Simulation summary

Compound  Symmetry  System  Theory  Remark  Result
WTiMo2Te8  P1  neutral Te vacancy (site 2 of 8), 24-atom cell  r2SCAN meta-GGA  -  density of states within about 0.4 eV of the Fermi energy 0.204 states/eV per atom
Zr3In  P63/mmc  -  SOGGA11  -  density of states within about 0.4 eV of the Fermi energy 0.965 states/eV per atom
cubic Ni₃Sb₄O₆F₆  #217  N-on-O substitution (N_O), 1 in 12  HSE06 hybrid DFT  not the ground state; doubtful: two programs disagree under PBEsol  cell spin magnetic moment 11 μ_B
trigonal Ti₂Ta₂AlC₃  #156  -  MACE-MPA-0 (machine-learned potential)  -  G_Hill 137.5 GPa; aggregate Young's modulus Y (VRH) 337.1 GPa; elastic stiffness constant C11 431.3 GPa; elastic stiffness constant C12 132.1 GPa; elastic stiffness constant C13 111.5 GPa; elastic stiffness constant C33 303.5 GPa
tetragonal GdPtSi  #109  (100) face, 8.2 Å film  SevenNet-l3i5 (machine-learned potential)  -  surface energy σ 1.19 J m⁻²
Hf5Ta2C7  C2/m  -  r2SCAN meta-GGA  -  length of lattice vector a 5.611 Å; unit cell dimension b 3.240 Å; cell length c 18.65 Å
cubic HfNiGe  #216  (110) face, 12.3 Å film  r2SCAN meta-GGA  -  mean distance to the closest neighbouring atom 2.464 Å; geometric slab thickness excluding atomic radii 10.28 Å; min. internuclear distance 2.405 Å
tetragonal SrMgHfPt₂  #119  -  DFT-LDA  -  density of states within about 0.4 eV of the Fermi energy 0.681 states/eV per atom